First-principles data

Sr2PbO4-type dicadmium stannate was studied in r2SCAN, where its magnetic moment per atom equals 0.00 Bohr magnetons per atom.
Within r2SCAN, GaP doped to 10^18.5 cm⁻³ with beryllium and grown at 800 °C with the anion chemical potential a fraction 1 of the way from the anion-poor to the anion-rich limit is found to have a log10 of the p-type carrier density in 1/cm³ of 18.41, an acceptor ionization energy of 0.0392 eV, a log10 of the compensating charge concentration in cm⁻³ of 16.17 and a supersaturation expressed as a chemical potential difference of -0.0957 eV.